{"formula": "BaMgAg₂In", "sg": "#119", "xc": "r2SCAN", "B0 [GPa]": 44}
{"formula": "Rb₃IrF₇", "sg": "#8", "xc": "r2SCAN", "E_above_hull [meV atom⁻¹]": 51, "cohesive energy (E_coh) [eV/atom]": 3.87, "crystal density [g cm⁻³]": 4.66, "formation energy per atom including spin-orbit coupling [eV/atom]": -2.481, "cohesion energy calculated with SO coupling [eV/atom]": 3.82}
{"formula": "Zr2AtBr5", "sg": "Amm2", "xc": "r²SCAN+rVV10", "electron effective mass along [001] [mₑ]": 0.99, "electron effective mass along the b axis [mₑ]": 1.5, "electron mass parallel to the a-axis [mₑ]": 3.3}
{"formula": "CrZn₄", "sg": "#87", "xc": "r2SCAN", "Cr 3d partial density of states at the Fermi level per eV per Cr atom": 0.43, "Zn 3d partial density of states at the Fermi level per eV per Zn atom": 0.006}
{"formula": "Cs₂Se₃", "sg": "#36", "xc": "r²SCAN+rVV10", "E(VB) − E(VB−1) [eV]": 0.03}
{"formula": "TaV₂N", "sg": "#12", "xc": "r2SCAN", "tantalum 5d occupation number per atom": 3.9, "normalized first moment of the occupied Ta 5d projected density of states about EF [eV]": -2.48, "vanadium 3d occupation number per atom": 3.8, "normalized first moment of the occupied V 3d projected density of states about EF [eV]": -2.13, "nitrogen 2p occupation number per atom": 4.1, "normalized first moment of the occupied N 2p projected density of states about EF [eV]": -6.32}
{"formula": "MgPdPtAl", "sg": "#216", "xc": "r2SCAN", "reflectivity (450 nm) [%]": 33, "reflectivity (550 nm) [%]": 61, "reflectivity (633 nm) [%]": 74, "reflectivity (650 nm) [%]": 76}
{"formula": "YCuF₅", "sg": "#15", "xc": "r2SCAN", "stiffness matrix element C46 [GPa]": -7.5}
{"formula": "LaMgIn", "sg": "#189", "xc": "r2SCAN", "shortest Mg–In distance [Å]": 3.05, "shortest La–In distance [Å]": 3.36}
{"formula": "NbRuRhAu", "sg": "#47", "xc": "r2SCAN", "ε2 at 0.5 eV excluding the intraband (Drude) term": 36, "ε2 at 0.75 eV excluding the intraband (Drude) term": 36, "ε2 at 1 eV excluding the intraband (Drude) term": 37, "ε2 at 1.25 eV excluding the intraband (Drude) term": 45, "ε2 at 1.5 eV excluding the intraband (Drude) term": 56, "ε2 at 2 eV excluding the intraband (Drude) term": 43}
{"formula": "Ca₄N₂Se", "sg": "#63", "xc": "r2SCAN", "E(VB) − E(VB−1) [eV]": 0.00}
{"formula": "VPt₆Au", "sg": "#123", "xc": "r2SCAN", "V-projected spin moment magnitude from a calculation with spin-orbit coupling [μ_B]": 1.24}
{"formula": "AgNi(SO4)2", "sg": "P-1", "xc": "r²SCAN+U", "stiffness matrix element C11 [GPa]": 82.1, "stiffness matrix element C12 [GPa]": 14.6, "stiffness matrix element C13 [GPa]": 24.8, "stiffness matrix element C22 [GPa]": 73.2, "stiffness matrix element C23 [GPa]": 24.5, "stiffness matrix element C33 [GPa]": 54.2}
{"formula": "RbYI₄", "sg": "#15", "xc": "r²SCAN+rVV10", "E_form [eV/atom]": -1.61}
{"formula": "Y₂RhPtIn₄", "sg": "#38", "xc": "r2SCAN", "Y 4d partial density of states at the Fermi level per eV per Y atom": 0.77, "Rh 4d partial density of states at the Fermi level per eV per Rh atom": 0.38, "Pt 5d partial density of states at the Fermi level per eV per Pt atom": 0.18, "In 5s partial density of states at the Fermi level per eV per In atom": 0.043, "In 5p partial density of states at the Fermi level per eV per In atom": 0.40}
{"formula": "C6H18FeHgN4S5Sb2", "sg": "P-1", "xc": "r²SCAN+rVV10", "calculated bandgap energy [eV]": 1.03}
{"formula": "La₃CBi", "sg": "#221", "xc": "r²SCAN+rVV10", "mean atomic volume [Å3/atom]": 28.1}
{"formula": "Y₂CoF₈", "sg": "#12", "xc": "r²SCAN+U", "electron effective mass m* [mₑ]": 32.00}
{"formula": "Hf₂Ru₃Al", "sg": "#123", "xc": "r2SCAN", "size of the Al NMR quadrupolar coupling CQ [MHz]": 3.46, "highest zero-field quadrupole resonance frequency of the Al nuclei [MHz]": 1.04}
{"formula": "Zr₂TiTe₆", "sg": "#12", "xc": "r²SCAN+rVV10", "shortest Ti–Te distance [Å]": 2.80, "shortest Zr–Te distance [Å]": 2.88}
{"formula": "La₃Ni₂Ga₃", "sg": "#12", "xc": "r2SCAN", "principal EFG component Vzz at the Ni site [×10²¹ V/m²]": 9.01, "electric field gradient asymmetry η at the nickel nucleus": 0.35, "size of the Ni NMR quadrupolar coupling CQ [MHz]": 35.3, "highest zero-field quadrupole resonance frequency of the Ni nuclei [MHz]": 18.0}
{"formula": "ZnP₃O₉", "sg": "#9", "xc": "r2SCAN", "mean atomic volume [Å3/atom]": 12.4}
{"formula": "W3Mo", "sg": "Immm", "xc": "r2SCAN", "Bader partial charge averaged over W sites [e]": -0.04, "Bader partial charge averaged over Mo sites [e]": 0.13}
{"formula": "GaTaOBr₄", "sg": "#5", "xc": "r²SCAN + SOC", "SOC-induced valence-band spin splitting [meV]": 0.00, "linear spin-splitting coefficient for holes [eV Å]": 0.14, "CB spin splitting [meV]": 3}